| Compound | Symmetry | Functional | Remark | Energy relative to the Cmm2 ordering [meV per atom] |
|---|---|---|---|---|
| InGa3P2Sb2 | Cc | TM | doubtful: it includes the strain energy of another functional's geometry | 6.841 |